Computed values

TiNi2Ga (space group Fm-3m), on the lattice of TiNi2Sn; DFT (LDA); C44: 39.39 GPa; maximum local spin moment: 0.000 μ_B; VRH Poisson's ratio: 0.388; longitudinal sound velocity v_l (polycrystalline): 4.636 km/s; polycrystalline shear wave velocity: 1.983 km/s; elastic-constant Debye temperature T_D: 281.6 K